Task: estimate the r2SCAN + SOC result for hole transport in Cu₃NbO₄ (I4̄2m) (remark: The undoped crystal's own electrons and holes change the coefficient by 10 μV/K or more up to 10²¹ per cm³ at 300 K, up to 10²¹ at 600 K and up to 10²¹ at 900 K, and the second set's often at heavier doping and lower temperature too. Those values, of which some even have their sign reversed, hang on the overlap, and on giving electrons and holes the same relaxation time. r2SCAN can close a real gap. HSE06 gives these bands a gap of 1.35 eV).
Answer: maximum PF/τ at room temperature 13 ×10¹⁰ W/(m K² s) and maximum PF/τ at 600 K 3.0 ×10¹⁰ W/(m K² s)

Q: What does HSE06 + SOC give for n-type carriers in Ag₂MgGeS₄ (I4̄)?
A: The maximum PF/τ at 900 K with a Seebeck coefficient of at least 100 μV/K in magnitude is 9.8 ×10¹⁰ W/(m K² s).

Task: estimate the HSE06 + SOC result for holes in SrSn2As2 (R-3m).
Answer: maximum PF/τ at room temperature 4.6 ×10¹⁰ W/(m K² s), maximum PF/τ at 600 K 15 ×10¹⁰ W/(m K² s) and maximum PF/τ at 900 K 24 ×10¹⁰ W/(m K² s)

Q: What does r2SCAN + SOC give for electrons in YSc(AsO4)2 (I-4m2)?
A: The maximum PF/τ at room temperature with a Seebeck coefficient of at least 100 μV/K in magnitude is 6.4 ×10¹⁰ W/(m K² s).

Q: What does HSE06 + SOC give for hole transport in InOBr (Pmmn)?
A: The maximum PF/τ at room temperature with a Seebeck coefficient of at least 100 μV/K in magnitude is 17 ×10¹⁰ W/(m K² s).

Task: estimate the r2SCAN + SOC result for n-type carriers in CaAgBi (P6₃mc) (remark: The undoped crystal's own electrons and holes change the coefficient by 10 μV/K or more up to 10²⁰ per cm³ at 300 K, up to 10²⁰ at 600 K and up to 10²¹ at 900 K, and the second set's often at heavier doping and lower temperature too. Those values hang on the overlap, and on giving electrons and holes the same relaxation time. r2SCAN can close a real gap. HSE06 gives these bands no gap).
Answer: maximum PF/τ at room temperature 19 ×10¹⁰ W/(m K² s), maximum PF/τ at 600 K 59 ×10¹⁰ W/(m K² s) and maximum PF/τ at 900 K 94 ×10¹⁰ W/(m K² s)

Task: estimate the HSE06 + SOC result for n-type carriers in In₂MoO₆ (P4₂/mnm).
Answer: maximum PF/τ at room temperature 3.8 ×10¹⁰ W/(m K² s), maximum PF/τ at 600 K 11 ×10¹⁰ W/(m K² s) and maximum PF/τ at 900 K 19 ×10¹⁰ W/(m K² s)

Task: estimate the HSE06 + SOC result for electrons in CdBeS2 (Pmc21).
Answer: maximum PF/τ at room temperature 2.1 ×10¹⁰ W/(m K² s), maximum PF/τ at 600 K 5.6 ×10¹⁰ W/(m K² s) and maximum PF/τ at 900 K 9.8 ×10¹⁰ W/(m K² s)

Task: estimate the r2SCAN + SOC result for hole transport in r-BS (R3̄m).
Answer: maximum PF/τ at room temperature 5.8 ×10¹⁰ W/(m K² s), maximum PF/τ at 600 K 15 ×10¹⁰ W/(m K² s) and maximum PF/τ at 900 K 26 ×10¹⁰ W/(m K² s)

Q: What does HSE06 + SOC give for n-type carriers in NiAs-type MgTe?
A: The maximum PF/τ at room temperature is 4.5 ×10¹⁰ W/(m K² s), the maximum PF/τ at 600 K is 13 ×10¹⁰ W/(m K² s) and the maximum PF/τ at 900 K is 23 ×10¹⁰ W/(m K² s).

Task: estimate the HSE06 + SOC result for hole transport in CaSeF₆ (R3̄).
Answer: maximum PF/τ at room temperature 16 ×10¹⁰ W/(m K² s), maximum PF/τ at 600 K 18 ×10¹⁰ W/(m K² s) and maximum PF/τ at 900 K 15 ×10¹⁰ W/(m K² s)

Q: What does r2SCAN + SOC give for n-type carriers in Ba₄InNbO₈ (Cmmm)?
A: The maximum PF/τ at room temperature with a Seebeck coefficient of at least 100 μV/K in magnitude is 5.5 ×10¹⁰ W/(m K² s).

Q: What does r2SCAN + SOC give for n-type carriers in AgCu₂PS₄ (I4̄2m)?
A: The maximum PF/τ at room temperature with a Seebeck coefficient of at least 100 μV/K in magnitude is 7.9 ×10¹⁰ W/(m K² s).

Q: What does HSE06 + SOC give for hole transport in Sc₆WO₁₂ (R3̄)?
A: The maximum PF/τ at room temperature is 14 ×10¹⁰ W/(m K² s), the maximum PF/τ at 600 K is 23 ×10¹⁰ W/(m K² s) and the maximum PF/τ at 900 K is 26 ×10¹⁰ W/(m K² s).

Task: estimate the HSE06 + SOC result for electrons in Cu6TaNbS8 (P-4m2).
Answer: maximum PF/τ at room temperature with a Seebeck coefficient of at least 100 μV/K in magnitude 11 ×10¹⁰ W/(m K² s)

Q: What does HSE06 + SOC give for electrons in Ba5As2O2 (Ima2)?
A: The maximum PF/τ at room temperature with a Seebeck coefficient of at least 100 μV/K in magnitude is 2.1 ×10¹⁰ W/(m K² s).

Task: estimate the r2SCAN + SOC result for hole transport in Ca₃HfZr₂N₆ (C2/m) (remark: The undoped crystal's own electrons and holes change the coefficient by 10 μV/K or more up to 10¹⁸ per cm³ at 900 K, and the second set's often at heavier doping and lower temperature too. Those values hang on the gap, and on giving electrons and holes the same relaxation time. r2SCAN usually makes a gap too narrow. HSE06 gives these bands a gap of 1.38 eV).
Answer: maximum PF/τ at room temperature 5.9 ×10¹⁰ W/(m K² s), maximum PF/τ at 600 K 18 ×10¹⁰ W/(m K² s) and maximum PF/τ at 900 K 40 ×10¹⁰ W/(m K² s)

Q: What does r2SCAN + SOC give for n-type carriers in K₂AgP (Cmcm)?
A: The maximum PF/τ at room temperature with a Seebeck coefficient of at least 100 μV/K in magnitude is 3.7 ×10¹⁰ W/(m K² s), the maximum PF/τ at 600 K with a Seebeck coefficient of at least 100 μV/K in magnitude is 11 ×10¹⁰ W/(m K² s) and the maximum PF/τ at 900 K with a Seebeck coefficient of at least 100 μV/K in magnitude is 25 ×10¹⁰ W/(m K² s).

Task: estimate the HSE06 + SOC result for hole transport in CuPtGaO₄ (Imma).
Answer: maximum PF/τ at room temperature 12 ×10¹⁰ W/(m K² s), maximum PF/τ at 600 K 21 ×10¹⁰ W/(m K² s) and maximum PF/τ at 900 K 23 ×10¹⁰ W/(m K² s)

Q: What does HSE06 + SOC give for electrons in Cu2InGaTe2Se2 (C2)?
A: The maximum PF/τ at room temperature with a Seebeck coefficient of at least 100 μV/K in magnitude is 1.2 ×10¹⁰ W/(m K² s), the maximum PF/τ at 600 K with a Seebeck coefficient of at least 100 μV/K in magnitude is 3.3 ×10¹⁰ W/(m K² s) and the maximum PF/τ at 900 K with a Seebeck coefficient of at least 100 μV/K in magnitude is 16 ×10¹⁰ W/(m K² s).

Task: estimate the r2SCAN + SOC result for electrons in AuGa5Te8 (C2) (remark: The undoped crystal's own electrons and holes change the coefficient by 10 μV/K or more up to 10¹⁸ per cm³ at 300 K, up to 10¹⁹ at 600 K and up to 10¹⁹ at 900 K, and the second set's often at heavier doping and lower temperature too. Those values hang on the gap, and on giving electrons and holes the same relaxation time. r2SCAN usually makes a gap too narrow. HSE06 gives these bands a gap of 0.44 eV).
Answer: maximum PF/τ at room temperature with a Seebeck coefficient of at least 100 μV/K in magnitude 3.3 ×10¹⁰ W/(m K² s)

Task: estimate the r2SCAN + SOC result for hole transport in BaZn₂Sb₂ (Pnma) (remark: The undoped crystal's own electrons and holes change the coefficient by 10 μV/K or more up to 10¹⁹ per cm³ at 300 K, up to 10²⁰ at 600 K and up to 10²⁰ at 900 K, and the second set's often at heavier doping and lower temperature too. Those values, of which some even have their sign reversed, hang on the overlap, and on giving electrons and holes the same relaxation time. r2SCAN can close a real gap. HSE06 gives these bands a gap of 0.05 eV).
Answer: maximum PF/τ at 600 K with a Seebeck coefficient of at least 100 μV/K in magnitude 8.8 ×10¹⁰ W/(m K² s) and maximum PF/τ at 900 K with a Seebeck coefficient of at least 100 μV/K in magnitude 18 ×10¹⁰ W/(m K² s)

Task: estimate the r2SCAN + SOC result for n-type carriers in La₅AgSe₈ (I4̄).
Answer: maximum PF/τ at room temperature 3.5 ×10¹⁰ W/(m K² s), maximum PF/τ at 600 K 11 ×10¹⁰ W/(m K² s) and maximum PF/τ at 900 K 19 ×10¹⁰ W/(m K² s)

Task: estimate the HSE06 + SOC result for hole transport in CrVO4-type InPO₄ (Cmcm).
Answer: maximum PF/τ at room temperature 5.1 ×10¹⁰ W/(m K² s), maximum PF/τ at 600 K 18 ×10¹⁰ W/(m K² s) and maximum PF/τ at 900 K 31 ×10¹⁰ W/(m K² s)

Q: What does r2SCAN + SOC give for holes in BaP3 (P21/c)?
A: The maximum PF/τ at room temperature is 21 ×10¹⁰ W/(m K² s), the maximum PF/τ at 600 K is 33 ×10¹⁰ W/(m K² s) and the maximum PF/τ at 900 K is 37 ×10¹⁰ W/(m K² s).

Task: estimate the HSE06 + SOC result for n-type carriers in Cu₂CdGeTe₃Se (Cm).
Answer: maximum PF/τ at room temperature with a Seebeck coefficient of at least 100 μV/K in magnitude 2.7 ×10¹⁰ W/(m K² s) and maximum PF/τ at 600 K with a Seebeck coefficient of at least 100 μV/K in magnitude 9.8 ×10¹⁰ W/(m K² s)

Task: estimate the HSE06 + SOC result for holes in SrLaCuTe2S (Cmcm).
Answer: maximum PF/τ at room temperature with a Seebeck coefficient of at least 100 μV/K in magnitude 4.0 ×10¹⁰ W/(m K² s)

Task: estimate the HSE06 result for n-type carriers in PrAsS (Pnma).
Answer: maximum PF/τ at room temperature 12 ×10¹⁰ W/(m K² s), maximum PF/τ at 600 K 25 ×10¹⁰ W/(m K² s) and maximum PF/τ at 900 K 49 ×10¹⁰ W/(m K² s)

Task: estimate the HSE06 + SOC result for hole transport in ZnIn₂Se₃S (P1).
Answer: maximum PF/τ at room temperature with a Seebeck coefficient of at least 100 μV/K in magnitude 7.8 ×10¹⁰ W/(m K² s)

Q: What does r2SCAN + SOC give for n-type carriers in BaZrO₃ (I4/mcm)?
A: The maximum PF/τ at room temperature is 13 ×10¹⁰ W/(m K² s), the maximum PF/τ at 600 K is 42 ×10¹⁰ W/(m K² s) and the maximum PF/τ at 900 K is 79 ×10¹⁰ W/(m K² s).

Task: estimate the HSE06 + SOC result for holes in AgSnF5 (C2/c) (remark: The holes are so heavy that they may hop rather than move in bands, which the calculation assumes).
Answer: maximum PF/τ at room temperature 8.1 ×10¹⁰ W/(m K² s), maximum PF/τ at 600 K 8.5 ×10¹⁰ W/(m K² s) and maximum PF/τ at 900 K 8.0 ×10¹⁰ W/(m K² s)

Task: estimate the r2SCAN + SOC result for hole transport in InAlO₂ (R3̄m) (remark: The undoped crystal's own electrons and holes change the coefficient by 10 μV/K or more up to 10¹⁸ per cm³ at 300 K, up to 10¹⁹ at 600 K and up to 10¹⁹ at 900 K, and the second set's often at heavier doping and lower temperature too. Those values hang on the gap, and on giving electrons and holes the same relaxation time. r2SCAN usually makes a gap too narrow. HSE06 gives these bands a gap of 0.38 eV).
Answer: maximum PF/τ at room temperature 17 ×10¹⁰ W/(m K² s), maximum PF/τ at 600 K 29 ×10¹⁰ W/(m K² s) and maximum PF/τ at 900 K 33 ×10¹⁰ W/(m K² s)